DFT results

formula	case	functional	remark	¹⁷⁷Hf HFC principal value Aii (lowest in magnitude) [MHz]	¹⁷⁷Hf A-tensor eigenvalue of intermediate magnitude [MHz]	¹⁷⁷Hf principal hyperfine coupling constant (largest in magnitude) [MHz]
m-hafnia	defect pair of a titanium-for-hafnium substitution and a lutetium-for-hafnium substitution, charge 0, spin 1/2, about C1 symmetry, nucleus: Hf with 7 O at 2.04 to 2.27 Å, 2.27 Å from the atom with the most spin	hybrid DFT (HSE06)	hardly checked against measurements for such a metal; the isotropic part lacks core polarization	-11.9	-12.6	-14.1